{"formula": "(103) AlCoMn surface", "sg": "#107", "xc": "r2SCAN", "surface energy [J/m^2]": 2.02}
{"formula": "Ti2LiO4 spinel", "xc": "r2SCAN", "remark": "the magnetic order is undecided", "maximum local magnetic moment [μB]": 0.20, "saturation magnetization [T]": 0.09, "Fermi-level spin polarization magnitude [%]": 23, "lowest energy among non-FM spin configurations, referenced to FM [meV per magnetic atom]": 4}
{"formula": "TaAlO4", "sg": "#12", "xc": "HSE06", "HSE06 Fermi surface complexity factor for electrons": 2.6, "me* (HSE06, lightest direction) [m_e]": 0.61, "HSE06 electron effective mass along the heaviest direction [m_e]": 22.27, "minimum vertical separation between the two lowest conduction bands near the CBM (HSE06) [eV]": 0.39, "assured HSE06 conduction-band complexity factor": 2.2, "assured electron density-of-states effective mass (HSE06) [m_e]": 2.04}
{"formula": "CaYO4B", "sg": "#62", "xc": "r2SCAN+rVV10", "bulk modulus K [GPa]": 104}
{"formula": "CaNbO3", "sg": "Pnma", "case": "(121) surface", "xc": "r2SCAN", "work function [eV]": 2.97}
{"formula": "BeCd5Se6", "sg": "#5", "case": "spin-restricted", "xc": "HSEsol", "average volume per atom [Å³ per atom]": 25.6}
{"formula": "ordered CaTe0.2S0.8", "sg": "#139", "xc": "r2SCAN", "formation energy from the elements [eV/atom]": -2.29}
{"formula": "Au5Pd6As", "sg": "#99", "xc": "r2SCAN", "average volume per atom [Å³ per atom]": 16.0}
{"formula": "(131) Ni4LaSi surface", "sg": "#65", "case": "spin-restricted", "xc": "r2SCAN", "work function [eV]": 3.69}
{"formula": "MnHoO3", "sg": "#62", "xc": "r2SCAN+rVV10, without spin-orbit coupling, averaged at 300 K, over all directions", "average effective mass of holes [m_e]": 2.12}
{"formula": "Pt13B2", "sg": "#2", "case": "H_i", "xc": "r2SCAN", "binding energy of a single interstitial H atom [eV]": -0.09, "volume occupied by a single inserted H atom [Å^3]": 3.5, "change in total magnetic moment of the cell on adding one H atom [μB]": 0.00}
{"formula": "ReW8Al7O32", "sg": "#1", "xc": "r2SCAN+U", "G-modulus [GPa]": 120, "Young's modulus E [GPa]": 308}
{"formula": "Zn4Yb8Ba5O21", "sg": "#87", "xc": "HSE06", "theoretical bandgap [eV]": 4.22}
{"formula": "(111) AuSi surface", "sg": "#62", "xc": "r2SCAN+rVV10", "surface energy [J/m^2]": 0.90}
{"formula": "(113) Ni7Fe5 surface", "sg": "#123", "case": "slab: large", "xc": "learned potential, on a structure that it relaxed and DFT didn't", "MLIP adsorption energy of O (MLIP-relaxed structure, no DFT relaxation) [eV]": -0.418}
{"formula": "La2MoO6", "sg": "I41/acd", "xc": "r2SCAN+rVV10", "bulk modulus K [GPa]": 109}
{"formula": "(100) orthorhombic perovskite LuNdO3 surface", "xc": "r2SCAN", "surface energy [J/m^2]": 1.28}
{"formula": "PbSc3Te2", "sg": "Immm", "xc": "r2SCAN+rVV10", "remark": "82% if the elements aren't told apart", "fraction of the Wulff shape covered by the predominant {hkl} family [%]": 50}
{"formula": "Y11Rh4In9", "sg": "Cmmm", "xc": "r2SCAN", "magnetic moment per atom [μB per atom]": 0.00}
{"formula": "Ti3ZnN", "sg": "Cmcm", "case": "interstitial H", "xc": "r2SCAN", "binding energy of a single interstitial H atom [eV]": 0.61, "volume occupied by a single inserted H atom [Å^3]": 1.1, "change in total magnetic moment of the cell on adding one H atom [μB]": 0.00}
{"formula": "(111) Pd3SrO4 surface", "sg": "#223", "xc": "r2SCAN", "surface energy [J/m^2]": 1.49}
{"formula": "HfV3O9", "sg": "Cc", "xc": "r2SCAN+U", "G-modulus [GPa]": 25, "Young's modulus E [GPa]": 62}
{"formula": "(100) ordered GaSb0.75As0.25 surface", "sg": "#215", "xc": "r2SCAN", "remark": "on (100), C next to Ga, H to As and Ga", "activation barrier Ea for CH4(ads) dissociation calculated with the r2SCAN functional [eV]": 1.74, "CH4 dissociation barrier starting from the gas-phase molecule at the r2SCAN level [eV]": 1.638, "ETS(CH4 dissociation, r²SCAN) [eV]": 1.64}
{"formula": "Ba7BeSn12O32", "sg": "Cm", "xc": "r2SCANh", "theoretical bandgap [eV]": 3.39}